aluminum (Fm-3m), under a constant hydrostatic pressure of 4 GPa, in tension along [111], other stresses relaxed, stress and strain counted from the hydrostatic state
functional: r²SCAN
remark: past the first instability in r2SCAN
transverse strain along [1-10] at 32.5% tensile strain: -3.8 %

two-atom system of uncharged Mn and Cs in free space, lowest electronic state found, relative to the separate atoms
functional: scalar-relativistic ωB97M-V
remark: not checked against measurements
interatomic potential at 1.3 Å: 48.21 eV
interatomic potential at 1.4 Å: 32.38 eV
interatomic potential at 1.5 Å: 22.03 eV
interatomic potential at 1.6 Å: 15.21 eV
interatomic potential at 1.8 Å: 7.760 eV
interatomic potential at 2 Å: 4.266 eV

a Ge dangling bond (backed by three Ge) near the interface of GeO2 on Ge(001), 1.5 Å into the Ge from interface 2, total charge 0, reaction: Ge-H → bare Ge + H on a nearby anion
functional: r²SCAN
remark: one path at one site in one model; not checked against measurements
activation barrier in the forward direction: 0.64 eV
backward barrier: 0.16 eV
ΔE_rxn: 0.48 eV

two-atom system of uncharged Li and Os in free space, lowest electronic state found, head-on collision, by centre-of-mass energy
functional: scalar-relativistic MP2
remark: not checked against measurements; lacks spin-orbit coupling, which matters here
r_min at 1 eV: 1.630 Å
r_min at 3 eV: 1.473 Å
r_min at 10 eV: 1.212 Å
r_min at 30 eV: 0.976 Å
r_min at 100 eV: 0.736 Å

wurtzite AlN with 4.17% B on the cation sublattice, (0001) film at +1% biaxial strain, one quasi-random Al46B2N48 cell, lowest unconstrained path found for polarization reversal in 48 formula units
functional: r2SCAN+rVV10
remark: not checked against measurements
barrier height for polarization switching: 83.4 meV per formula unit

initially clean α-Al2O3(0001) surface after adsorption of 0.7 HCl molecules per nm², reaction HCl(g) → HCl(surface, split or whole), 1.37 nm² cell
functional: r2SCAN+rVV10
remark: not checked against measurements
average reaction energy from zero to this coverage: -2.25 eV

clean silicon (111) surface with a 2×2 array of adatoms, neutral As atom on Si's site, 1.54 nm² cell
functional: r2SCAN+rVV10
mean length of the As atom's bonds to the host (in an adatom's place): 2.59 Å
mean length of the As atom's bonds to the host (in the top atomic layer (a site that bears an adatom)): 2.51 Å
mean length of the As atom's bonds to the host (in the top atomic layer (a threefold site)): 2.39 Å
mean As–host bond distance with As in the 2nd atomic layer: 2.45 Å
bond length averaged over all bonds from a third-atomic-layer As atom to the host lattice: 2.38 Å
average As–host bond length for As in the sixth atomic layer: 2.41 Å

Ru_Ir at the Σ3 (111)[1-10] STGB in CsCl-type IrAl, one solute atom per 0.62 nm²
functional: r²SCAN
remark: not checked against measurements
minimum segregation energy over all sites, relative to a substitutional site in bulk IrAl (negative if bound): 0.64 eV

otherwise H-covered 4H-SiC(11-20), reaction H2(g) + Cl* → H* + HCl(g) (exchange with a surface group; the two bonds swap partners) at a surface Si atom, a neighbouring C bears H, 1.07 nm² cell
functional: transition-state theory on rev-vdW-DF2//r2SCAN+rVV10
remark: not checked against measurements
log10 of the reaction rate per free site in s⁻¹ from the gas at 1 Torr and 1100 °C: -4.0
log10 of the reaction rate per free site in s⁻¹ from the gas at 1 Torr and 1350 °C: -2.7
log10 of the reaction rate per free site in s⁻¹ from the gas at 1 Torr and 1600 °C: -1.7

amorphous In-Ga-Zn oxide (In:Ga:Zn = 2:1:2), O atom (bonded to 1 In and 3 Zn; 3.14 Å from the defect) at an O vacancy (charge 0; the missing O was bonded to 2 In and 2 Zn; nearest metals Zn at 1.8 Å, In at 1.9 Å, Zn at 2.2 Å, In at 2.5 Å and In at 2.9 Å)
functional: r²SCAN
remark: such values missed their lab check; a learned potential made the glass; it may ionize in a larger cell
oxygen-17 quadrupolar coupling C_Q: -1.87 MHz
EFG asymmetry parameter η: 0.62

the reaction N2* → 2 N* on Ir(111) precovered with 7.8 NH per nm², 1.03 nm² cell
functional: RPBE//rev-vdW-DF2
remark: the layer rearranges into a higher form than its reference, and a lower one may exist; the reactant is unbound in this method, so this means little
activation energy from the adsorbed reactant: 3.84 eV

the reaction MoOCl3(g) + 8/3 SiH(CH3)3(g) → Mo(s) + 7/3 SiCl(CH3)3(g) + 1/3 SiCl2(g) + CO(g) + 17/6 H2(g)
functional: CCSD(T) with measured sublimation enthalpies
ΔH_298K for the reaction: -1.16 eV

Si0.5Ge0.5(100)-(2×1), with one Cl on each dimer atom, etch step (*Ge)(*GeCl)(*Si)SiCl + HCl(g) → (*Ge)(*GeCl)SiCl2 + *SiH (HCl breaking the Si-Si back bond), 1.22 nm² cell
functional: HSE06-D3(BJ)//r2SCAN+rVV10
remark: r2SCAN+rVV10 missed its lab check on barriers; one random arrangement of the alloy
activation barrier relative to the adsorbed state: 1.71 eV
energy of the transition state relative to the isolated reactants: 1.54 eV
barrier height for the reverse reaction: 1.56 eV
Ea,overall (largest rise from any state to a later one): 1.71 eV

wz-Al0.75Sc0.25N with Hf and compensating vacancies on 6.25% and 2.08% of the cation lattice sites, respectively, (0001) film at -1% biaxial strain, one quasi-random Al32Sc12Hf3N48 cell
functional: r2SCAN+rVV10
average QTAIM atomic charge of Al: 2.50 e
average QTAIM atomic charge of Sc: 1.88 e
average QTAIM atomic charge of Hf: 2.35 e
average QTAIM atomic charge of N: -2.28 e

carbon (Fd-3m), substitutional Cu atom (Cu_C), charge -1, spin 1, about C2v symmetry, nucleus: Cu with 8 C at 1.76 to 2.49 Å, part of the defect and with the most spin
functional: r2SCAN on HSE06 geometries
remark: transition-metal guests' couplings missed their lab check; much of the isotropic part may be the PAW potential's error; the orbital term is left out, and may be large
isotropic ⁶³Cu HFCC: -101 MHz

α-quartz SiO2 (P3221), Al on Si's site next to interstitial Cu, charge +1, spin 1/2, about C1 symmetry, nucleus: Cu with 3 O at 1.86 to 1.99 Å, part of the defect and with the most spin
functional: r2SCAN on HSE06 geometries
remark: not checked against measurements
e²Qq/h for ⁶³Cu: 61.7 MHz

the gas-phase reaction AsH2Me → AsH2 + Me
functional: ωB97M-V//PBE0-D3(BJ)
bond dissociation energy at 298 K (as an enthalpy): 261.8 kJ mol⁻¹
reaction Gibbs free energy at 298 K and 1 bar: 218 kJ mol⁻¹
reaction Gibbs free energy at 500 K and 1 bar: 187 kJ mol⁻¹
reaction Gibbs free energy at 700 K and 1 bar: 157 kJ mol⁻¹

an extra Al atom in amorphous In2O3, charge +3, mean over cells
functional: DD-PBE0 on r2SCAN geometries
remark: not checked against measurements; a learned potential made the glass
effective migration barrier over 10 Å, measured from the lowest site: 3.17 eV

the gas-phase dissociative electron attachment e⁻ + Zr(OMe) → Zr⁻ + OCH3
functional: B2GP-PLYP-D3(BJ)//ωB97X-D3(BJ)
remark: not checked against measurements; spin-contaminated; an atom's spin-orbit lowering may be too small
Eth (thermochemical, 0 K): 4.64 eV

gaseous Ni(CO)3(PF3)⁻, doublet, anion of: tricarbonyl(trifluorophosphine)nickel
functional: ωB97X-D3(BJ)
ZPVE: 0.869 eV

reduced-density amorphous InGaZnO4 (ρ = 5.53 g cm⁻³), O atom (bonded to 4 Zn; 2.97 Å from the defect) at an O vacancy (charge +2; the missing O was bonded to 1 In, 1 Ga and 2 Zn; nearest metals Ga at 2.4 Å, In at 2.5 Å, Zn at 2.5 Å, Zn at 2.8 Å and Ga at 3.2 Å)
functional: r²SCAN
remark: such values missed their lab check; a learned potential made the glass
oxygen-17 quadrupolar coupling C_Q: 2.93 MHz
EFG asymmetry parameter η: 0.33

osmium (P6_3/mmc), substrate-free layer, 0.65 nm thick, parallel to the (0001) plane, 3 atomic layers, 300 K, current along [1-100]
functional: r²SCAN
remark: not checked against measurements
G_ball/W: 12.1 G₀/nm
ballistic Landauer conductance per cross-sectional area G/A: 1.44 ×10¹⁵ S/m²
(G_bal/A)/(G_bal/A)_bulk: 1.28
σ/σ_bulk (same constant τ): 1.09

fourth transition state in the aqueous cleavage of the Si-N bond of Si(NH2)3-NHSi(NH2)3 (a cluster model of silicon nitride) by water (helped by H3PO4), 3 further explicit waters, etchant at 1 mol/L, associative path; at this point: Si-N breaks
functional: B3LYP-D4/C-PCM
interatomic distance r(Si-N) for the bond to the departing group: 3.113 Å
abs(ν_imag): 32 cm^-1

amorphous In-Zn oxide (In:Zn = 1:3), Zn atom (bonded to 4 O; 2.92 Å from the defect) at an O vacancy (charge +2; the missing O was bonded to 2 In and 1 Zn; nearest metals In at 2.3 Å, Zn at 2.3 Å, In at 2.7 Å, Zn at 2.8 Å and Zn at 2.9 Å)
functional: LAK on r2SCAN geometries
remark: such values missed their lab check; a learned potential made the glass
⁶⁷Zn quadrupolar coupling constant C_Q: -23.5 MHz

gas-phase DEA reaction CHFI2 + e⁻ → CFI2 + H⁻
functional: PBE0-D3(BJ)//ωB97X-D3(BJ)
remark: not checked against measurements
Eth (thermochemical, 0 K): 3.25 eV

TiN (B1) Σ3(110)/(114)[1-10] ATGB
functional: r²SCAN
radius of the largest empty sphere, measured to the nearest atom center: 2.01 Å

a free-standing (11-20) film of 10 cation layers cut from wurtzite (P63mc) GaN, at +2% biaxial strain, bare
functional: r2SCAN+rVV10
remark: not checked against measurements
σ11 for bulk material strained to match the film (axis 1 along the 5.29 Å in-plane cell edge, tension positive): 8.47 GPa
in-plane stress σ orthogonal to the 5.29 Å cell vector (bulk reference at the same strain, + tensile, − compressive): 7.28 GPa
absolute in-plane shear stress of the equally strained bulk along the 5.29 Å lattice vector: 0.00 GPa
surface stress σs parallel to the 5.29 Å side of the cell (+ tensile, − compressive): -1.50 N/m
surface stress f⊥ (perpendicular to the 5.29 Å cell edge, positive for tension): -1.59 N/m
absolute off-diagonal component of the surface stress tensor, with one axis along the 5.29 Å cell edge: 0.00 N/m

otherwise H-terminated Ge(001)-(2×1), reaction Ga(CH3)2* + H* → GaCH3* + CH4(g) (elimination from an adsorbed fragment; the group's CH3 leaves with the other site's H) at neighbouring atoms of two dimers in one row (Ge-Ga(CH3)2 and Ge-H), 2.56 nm² cell
functional: RPBE//r2SCAN+rVV10
remark: not checked against measurements
net reaction energy to the desorbed, separated products: -0.20 eV
reaction energy ΔE before by-product desorption, products adsorbed: 0.03 eV
desorption energy of the gaseous product: -0.23 eV

the gas-phase reaction Si5H12 + NH3 → Si(SiH3)3(NH2) + SiH4
functional: ωB97M-V//PBE0-D3(BJ)
remark: not checked against measurements
ΔrH(298 K): -16.5 kJ mol⁻¹
reaction Gibbs free energy at 298 K and 1 bar: -20 kJ mol⁻¹
reaction Gibbs free energy at 500 K and 1 bar: -24 kJ mol⁻¹
reaction Gibbs free energy at 700 K and 1 bar: -30 kJ mol⁻¹

fcc Cu(111) / Mo-terminated W5Si3-type Mo5Si3(110) junction, listed from the bottom up, matched at 12:2 surface cells, strained by up to 1.9%, close-packed rows parallel
functional: RPBE
remark: the same calculation in r2SCAN missed its lab check; an idealized interface
Wad of the Cu/Mo5Si3 interface with Cu below: 2.72 J m⁻²

bare (0001)-oriented ruthenium surface, F atom (bonded to 3 Ru of the surface; one of 3 alike) of reacted ClF3 (split into Cl (on Ru) and 3 × F (on Ru)), coverage 0.99 per nm²
functional: RPBE ΔSCF on r2SCAN+rVV10 geometries
remark: its lab check passed, but had no case like this; other products may be lower
F 1s core-level binding energy (CLBE, Fermi-level reference, aligned to one measured peak): 683.21 eV

polar Pca2₁ phase of HfO2 with 12.5 cat.% Y and 12.5 cat.% Nb, stress-free, one quasi-random Hf24Y4Nb4O64 cell
functional: HSE06
remark: not checked against measurements
B_VRH: 181 GPa
Hill-averaged shear modulus: 103 GPa